Simulation summary

We ran HSE06 on chalcopyrite AlCuS2 (110) (space group I-42d) (film thickness 9.4 Å) and found that its valence band maximum below the vacuum level is 6.44 eV.